Computed values

r²SCAN+rVV10 gives an isolated sheet of germanium(IV) selenide an E$_{vac}$ − E$_{CBM}$ of 5.65 eV.
PBE0@PBE gives an isolated sheet of gold aluminum selenide AuAlSe$_2$ (remark: doubtful) an E$_{vac}$ − E$_{CBM}$ of 4.09 eV.
PBEsol gives an isolated sheet of Hf$_2$S$_4$Se$_2$Zr (+0.8% uniaxial strain along a shortest lattice vector) an E$_{vac}$ − E$_{CBM}$ of 5.15 eV.
PBE predicts that an isolated sheet of gallium monosulfide (+0.8% uniaxial strain in its plane, at right angles to a shortest lattice vector) has an E$_{vac}$ − E$_{CBM}$ of 3.88 eV.
HSE06 predicts that an isolated sheet of manganese dibromide (remark: not the ground state) has an E$_{vac}$ − E$_{CBM}$ of 3.11 eV.
PBEsol predicts that an isolated sheet of hafnium titanium tin sulfide Hf$_2$TiSnS$_8$ has an E$_{vac}$ − E$_{CBM}$ of 5.71 eV.
PBEsol gives an isolated sheet of BrINi (remark: doubtful) an E$_{vac}$ − E$_{CBM}$ of 4.75 eV.
PBE gives a sheet of Al2InGaTeSe3 (-1% biaxial strain in its plane) (remark: doubtful) an E$_{vac}$ − E$_{CBM}$ of 3.91 eV.
HSE06 gives an isolated sheet of GST-124 (remark: doubtful) an E$_{vac}$ − E$_{CBM}$ of 4.01 eV.
PBE gives an isolated sheet of In$_6$SSe$_4$Te (+3.2% uniaxial strain in its plane, at right angles to a shortest lattice vector) (remark: doubtful) an E$_{vac}$ − E$_{CBM}$ of 4.55 eV.
rSCAN predicts that an isolated sheet of lead tin arsenide PbSnAs$_2$ (remark: doubtful) has an E$_{vac}$ − E$_{CBM}$ of 3.60 eV.
PBE predicts that an isolated sheet of SSe$_5$W$_3$ (+1% biaxial strain in its plane) (remark: doubtful) has an E$_{vac}$ − E$_{CBM}$ of 3.66 eV.
PBEsol gives an isolated sheet of HfS$_2$Se$_2$Ti an E$_{vac}$ − E$_{CBM}$ of 5.52 eV.
PBEsol+D3(BJ) gives an isolated sheet of BiSbTe$_3$ (+2.4% biaxial strain in its plane) an E$_{vac}$ − E$_{CBM}$ of 4.57 eV.
LDA predicts that an isolated sheet of MgP$_2$S$_6$Sn has an E$_{vac}$ − E$_{CBM}$ of 4.16 eV.
PBEsol gives an isolated sheet of lead tin chloride PbSnCl$_4$ (on the lattice of PbSnBr4) an E$_{vac}$ − E$_{CBM}$ of 4.49 eV.
PBE gives an isolated sheet of Mo$_3$S$_5$Te (remark: doubtful) an E$_{vac}$ − E$_{CBM}$ of 3.71 eV.
PBEsol gives an isolated sheet of indium gallium sulfide In$_5$GaS$_6$ (remark: doubtful) an E$_{vac}$ − E$_{CBM}$ of 4.49 eV.
r²SCAN+D4 gives an isolated sheet of In$_2$SSe (-1.2% biaxial strain in its plane) (remark: doubtful) an E$_{vac}$ − E$_{CBM}$ of 4.13 eV.
BLYP predicts that an isolated sheet of Mo$_2$S$_3$Se (+2.4% biaxial strain in its plane) (remark: doubtful) has an E$_{vac}$ − E$_{CBM}$ of 4.55 eV.
revPBE+D3(BJ) predicts that an isolated sheet of Bi$_2$Cl$_2$IP has an E$_{vac}$ − E$_{CBM}$ of 3.76 eV.
LDA predicts that an isolated sheet of molybdenum(IV) sulfide (+2% uniaxial strain along a shortest lattice vector, other dimensions held) has an E$_{vac}$ − E$_{CBM}$ of 4.74 eV.
HSE06 predicts that an isolated sheet of SSe$_2$SnTeTi (remark: doubtful: the step to a band edge, which was taken from another method's bands, may not hold here) has an E$_{vac}$ − E$_{CBM}$ of 5.58 eV.
LDA gives an isolated sheet of germanium monotelluride an E$_{vac}$ − E$_{CBM}$ of 3.66 eV.
PBEsol predicts that a sheet of Sc2Se2Te has an E$_{vac}$ − E$_{CBM}$ of 4.69 eV.
PBE predicts that an isolated sheet of mercury zinc chloride HgZnCl$_4$ (+1.5% uniaxial strain in its plane, at right angles to a shortest lattice vector) has an E$_{vac}$ − E$_{CBM}$ of 5.00 eV.
PBEsol gives an isolated sheet of germanium monoselenide (+3% biaxial strain in its plane) an E$_{vac}$ − E$_{CBM}$ of 3.62 eV.
PBE predicts that a sheet of InGaS2 (+1% uniaxial strain along a shortest lattice vector) has an E$_{vac}$ − E$_{CBM}$ of 4.49 eV.
PBE0@PBE predicts that an isolated sheet of MoSSe (-1% biaxial strain in its plane) (remark: doubtful) has an E$_{vac}$ − E$_{CBM}$ of 2.86 eV.
HSE06@PBE gives an isolated sheet of S$_2$Sb$_2$SnTe$_2$ (-1% biaxial strain in its plane) (remark: doubtful) an E$_{vac}$ − E$_{CBM}$ of 3.97 eV.
PW91 predicts that an isolated sheet of zirconium tin sulfide ZrSnS$_4$ has an E$_{vac}$ − E$_{CBM}$ of 6.35 eV.
PBE gives a sheet of WTe2 (+1.6% uniaxial strain in its plane, at right angles to a shortest lattice vector, other dimensions held) an E$_{vac}$ − E$_{CBM}$ of 3.81 eV.